{"compound": "tetragonal lead titanate", "space_group": "P4mm, tetragonal", "method": "GW (G₀W₀@LDA)", "theoretical smallest valence-to-conduction band gap at the same k-point [eV]": 4.405}
{"compound": "Ga4Sn3Pb", "space_group": "I-42m", "method": "GGA-PBEsol", "ρ [g/cc]": 7.534, "⟨d_NN⟩ [Å]": 2.828, "unit-cell parameter a [Å]": 7.762, "unit cell dimension c [Å]": 6.162, "average distance from the Ga site to its 6 nearest neighbors [Å]": 2.931}